Computed values

tetragonal TlHF2 [I4/mcm] by r2SCAN meta-GGA → m*_DOS,e 0.83 m_e, minimum directional electron effective mass 0.42 m_e, maximum directional electron effective mass 0.66 m_e, CB to CB+1 separation ΔE at the CBM k-point 1.53 eV, hole density-of-states effective mass 1.18 m_e, m_h* along the lightest direction 0.95 m_e
tetragonal bismuth zinc titanate (Bi2ZnTiO6) [I4mm] by r2SCAN meta-GGA → m*_DOS,e 0.36 m_e, minimum directional electron effective mass 0.34 m_e, maximum directional electron effective mass 0.42 m_e, CB to CB+1 separation ΔE at the CBM k-point 0.57 eV, hole density-of-states effective mass 3.98 m_e, m_h* along the lightest direction 1.46 m_e
AgAuBr2 [Pccm] by r2SCAN meta-GGA → m*_DOS,e 0.47 m_e, minimum directional electron effective mass 0.28 m_e, maximum directional electron effective mass 0.88 m_e, CB to CB+1 separation ΔE at the CBM k-point 0.90 eV, hole density-of-states effective mass 0.57 m_e, m_h* along the lightest direction 0.25 m_e
rhombohedral Sr6Si2NH [R-3] by r2SCAN meta-GGA → m*_DOS,e 0.58 m_e, minimum directional electron effective mass 0.34 m_e, maximum directional electron effective mass 0.35 m_e, CB to CB+1 separation ΔE at the CBM k-point 0.00 eV, hole density-of-states effective mass 0.78 m_e, m_h* along the lightest direction 0.38 m_e
tetragonal ordered Sr0.5Ca0.5Cu2O2 [I-4m2] by r2SCAN meta-GGA → m*_DOS,e 0.35 m_e, minimum directional electron effective mass 0.33 m_e, maximum directional electron effective mass 0.47 m_e, CB to CB+1 separation ΔE at the CBM k-point 0.33 eV, hole density-of-states effective mass 4.45 m_e, m_h* along the lightest direction 1.89 m_e
KFeZnAs2 [I-4m2] by r2SCAN meta-GGA → m*_DOS,e 1.14 m_e, minimum directional electron effective mass 1.13 m_e, maximum directional electron effective mass 1.56 m_e, CB to CB+1 separation ΔE at the CBM k-point 0.27 eV, hole density-of-states effective mass 0.50 m_e, m_h* along the lightest direction 0.38 m_e
β-copper(I) tetraiodomercurate(II) [I-42m] by r2SCAN+D4 → m*_DOS,e 0.27 m_e, minimum energy separation to the next conduction band for states near the CBM 2.11 eV, minimum directional electron effective mass 0.25 m_e, maximum directional electron effective mass 0.41 m_e, CB to CB+1 separation ΔE at the CBM k-point 2.15 eV, hole density-of-states effective mass 2.62 m_e
orthorhombic Ga2InAsP2 [Imm2] by r2SCAN+rVV10 → m*_DOS,e 0.10 m_e, minimum directional electron effective mass 0.09 m_e, maximum directional electron effective mass 0.12 m_e, CB to CB+1 separation ΔE at the CBM k-point 0.44 eV, hole density-of-states effective mass 0.56 m_e, m_h* along the lightest direction 0.13 m_e
orthorhombic SrLiSb [Pnma] by r2SCAN meta-GGA → m*_DOS,e 0.62 m_e, minimum directional electron effective mass 0.20 m_e, maximum directional electron effective mass 1.27 m_e, CB to CB+1 separation ΔE at the CBM k-point 0.57 eV, hole density-of-states effective mass 0.42 m_e, m_h* along the lightest direction 0.18 m_e
orthorhombic Cu2CsCl3 [Cmcm] by r2SCAN+rVV10 → m*_DOS,e 0.41 m_e, minimum directional electron effective mass 0.42 m_e, maximum directional electron effective mass 0.42 m_e, CB to CB+1 separation ΔE at the CBM k-point 1.62 eV, hole density-of-states effective mass 10.45 m_e, m_h* along the lightest direction 8.17 m_e
trigonal selenium disulfide (SeS2) [P-3m1] by r2SCAN meta-GGA → m*_DOS,e 0.18 m_e, minimum directional electron effective mass 0.13 m_e, maximum directional electron effective mass 0.44 m_e, CB to CB+1 separation ΔE at the CBM k-point 0.64 eV, hole density-of-states effective mass 2.88 m_e, m_h* along the lightest direction 0.48 m_e
tetragonal rubidium lead bromide (RbPbBr3) [P4/mbm] by r2SCAN+rVV10 → m*_DOS,e 0.50 m_e, minimum directional electron effective mass 0.10 m_e, maximum directional electron effective mass 1.18 m_e, CB to CB+1 separation ΔE at the CBM k-point 0.34 eV, hole density-of-states effective mass 0.27 m_e, m_h* along the lightest direction 0.21 m_e
Zn4GaPS4 [I-4] by r2SCAN meta-GGA → m*_DOS,e 0.19 m_e, minimum directional electron effective mass 0.19 m_e, maximum directional electron effective mass 0.20 m_e, CB to CB+1 separation ΔE at the CBM k-point 2.44 eV, hole density-of-states effective mass 2.69 m_e, m_h* along the lightest direction 0.91 m_e
hexagonal BiSrLi [P6_3/mmc] by r2SCAN+rVV10 → m*_DOS,e 1.14 m_e, minimum directional electron effective mass 0.29 m_e, maximum directional electron effective mass 0.91 m_e, CB to CB+1 separation ΔE at the CBM k-point 0.82 eV, hole density-of-states effective mass 0.36 m_e, m_h* along the lightest direction 0.10 m_e
rhombohedral As4Te5I2 [R-3m] by r2SCAN+D4 → m*_DOS,e 1.74 m_e, minimum energy separation to the next conduction band for states near the CBM 0.00 eV, minimum directional electron effective mass 0.32 m_e, maximum directional electron effective mass 0.96 m_e, CB to CB+1 separation ΔE at the CBM k-point 0.42 eV, hole density-of-states effective mass 3.20 m_e
marcasite-type iron diphosphide [Pnnm] by r2SCAN meta-GGA → m*_DOS,e 2.176 m_e, minimum directional electron effective mass 0.88 m_e, maximum directional electron effective mass 2.59 m_e, CB to CB+1 separation ΔE at the CBM k-point 0.66 eV, hole density-of-states effective mass 5.966 m_e, m_h* along the lightest direction 1.917 m_e
BeGeN2 [Pna21] by r2SCAN meta-GGA → m*_DOS,e 0.36 m_e, minimum directional electron effective mass 0.33 m_e, maximum directional electron effective mass 0.42 m_e, CB to CB+1 separation ΔE at the CBM k-point 1.47 eV, hole density-of-states effective mass 1.53 m_e, m_h* along the lightest direction 0.80 m_e
cubic zinc molybdate (ZnMoO4) [Fd-3m] by r2SCAN meta-GGA → m*_DOS,e 21.97 m_e, minimum directional electron effective mass 4.21 m_e, maximum directional electron effective mass 4.21 m_e, CB to CB+1 separation ΔE at the CBM k-point 0.09 eV, hole density-of-states effective mass 10.17 m_e, m_h* along the lightest direction 2.29 m_e
rhombohedral Al2MgTe4 [R-3m] by r2SCAN+rVV10 → m*_DOS,e 1.39 m_e, minimum directional electron effective mass 0.28 m_e, maximum directional electron effective mass 0.58 m_e, CB to CB+1 separation ΔE at the CBM k-point 0.34 eV, hole density-of-states effective mass 5.75 m_e, m_h* along the lightest direction 1.15 m_e
tetragonal Rb2SeCl4 [P4/mmm] by r2SCAN+rVV10 → m*_DOS,e 1.75 m_e, minimum directional electron effective mass 0.58 m_e, maximum directional electron effective mass 4.63 m_e, CB to CB+1 separation ΔE at the CBM k-point 0.91 eV, hole density-of-states effective mass 6.06 m_e, m_h* along the lightest direction 0.95 m_e
SiS2 [P-4m2] by r2SCAN meta-GGA → m*_DOS,e 0.95 m_e, minimum directional electron effective mass 0.31 m_e, maximum directional electron effective mass 10.47 m_e, CB to CB+1 separation ΔE at the CBM k-point 0.50 eV, hole density-of-states effective mass 5.06 m_e, m_h* along the lightest direction 0.65 m_e
Sn2Te3I4 [P-3m1] by r2SCAN meta-GGA → m*_DOS,e 0.38 m_e, minimum directional electron effective mass 0.22 m_e, maximum directional electron effective mass 3.99 m_e, CB to CB+1 separation ΔE at the CBM k-point 0.52 eV, hole density-of-states effective mass 5.70 m_e, m_h* along the lightest direction 1.22 m_e
trigonal antimony selenoiodide (SbSeI) [P3m1] by r2SCAN+rVV10 → m*_DOS,e 1.97 m_e, minimum directional electron effective mass 0.88 m_e, maximum directional electron effective mass 1.32 m_e, CB to CB+1 separation ΔE at the CBM k-point 0.57 eV, hole density-of-states effective mass 3.79 m_e, m_h* along the lightest direction 0.58 m_e
trigonal Nb3LiI8 [P3m1] by r2SCAN+D4 → m*_DOS,e 6.96 m_e, minimum energy separation to the next conduction band for states near the CBM 0.30 eV, minimum directional electron effective mass 12.6 m_e, maximum directional electron effective mass 20.53 m_e, CB to CB+1 separation ΔE at the CBM k-point 0.60 eV, hole density-of-states effective mass 2.41 m_e